Calculated properties

With r2SCAN+rVV10, we obtain for the 180° DW on (11-20) in wurtzite-type Al0.917In0.083N (armchair 180° wall, one random site decoration, 240 sites) (remark: not checked against measurements) a domain wall energy of 290 mJ/m² and an average Peierls-type barrier for one-step motion of a flat domain wall of 315 mJ/m².
With LDA on r2SCAN+rVV10 geometries, we obtain for the 180° DW on (21-30) in wurtzite-type BN (IDB* wall with one kink per 2.5 unit cells, moving by kink propagation, +2% biaxial strain in the basal plane) (remark: not checked against measurements) a domain wall energy of 894.3 mJ/m² and a barrier to domain-wall propagation by one step, whole wall moving together of 620.5 mJ/m².
With LDA on r2SCAN+rVV10 geometries, we obtain for the 180° domain wall on (010) in polar orthorhombic (Pca21) Hf0.964La0.018Ta0.018O2 (tetragonal distortion pattern reversed across the wall, polar layers aligned, Pbca-like at the wall, single random configuration of 168 sites) (remark: not checked against measurements) a domain wall energy of -33 mJ/m².
With LDA on r2SCAN+rVV10 geometries, we obtain for the 180° domain wall on (100) in polar orthorhombic (Pca21) Hf0.5Zr0.5O2 (with the tetragonal pattern kept and the polar layers in register, cations ordered in planes that alternate along c, at -2% biaxial strain across the polar axis) (remark: not checked against measurements; the cell's two walls differ) a domain wall energy of 267.7 mJ/m² and a coherent domain-wall motion barrier per step, with O kept in its cation tetrahedron of 80.1 mJ/m².
With HSE06 on r2SCAN+rVV10 geometries, we obtain for the 180° DW on (11-20) in wurtzite-type SiC (armchair domain wall between opposite polarities, +2% biaxial strain transverse to the polar axis) (remark: not checked against measurements) a domain wall energy of 497.5 mJ/m² and a barrier to domain-wall propagation by one step, whole wall moving together of 547.8 mJ/m².
Calculations on the 180° DW on (10-10) in wurtzite-type Al0.667Y0.333N (zigzag IDB*, single disorder realization, 216 sites) with r2SCAN+rVV10 (remark: not checked against measurements) yield a domain wall energy of 131 mJ/m² and an average Peierls-type barrier for one-step motion of a flat domain wall of 358 mJ/m².
With r2SCAN+rVV10, we obtain for the 180° domain wall on (11-20) in wurtzite GaN (the armchair inversion boundary, at -4% biaxial strain across the polar axis) (remark: not checked against measurements) a domain wall energy of 503.4 mJ/m², a barrier to domain-wall propagation by one step, whole wall moving together of 446.3 mJ/m², a critical field for barrierless motion of the entire domain wall at 0 K of 34 MV/cm and a polarization difference across the domain wall of 304.4 μC cm⁻².
With LDA on r2SCAN+rVV10 geometries, we obtain for the 180° DW on (11-20) in wurtzite-type Ga0.750Sc0.250N (armchair 180° wall, one random site decoration, 240 sites) (remark: not checked against measurements) a domain wall energy of 294 mJ/m² and an average Peierls-type barrier for one-step motion of a flat domain wall of 211 mJ/m².